| Formula | Symmetry | Case | Method | log10 of the O tracer diffusion coefficient (or its upper bound) at 1200 K with 2% O vacancies, from MD with a universal interatomic potential [cm²/s] | log₁₀ O-ion conductivity (or upper bound) at 1200 K with 2% O vacancies from MD with a universal interatomic potential [S/cm] | E_a for O diffusion (2% O-site vacancies, uMLIP-MD) [eV] |
|---|---|---|---|---|---|---|
| LaTh2SbO4 | P4/mmm | element: O, temperature: 1200, vacancies: 2 | PET-MAD, by classical dynamics | -7.24 | -1.80 | 0.73 |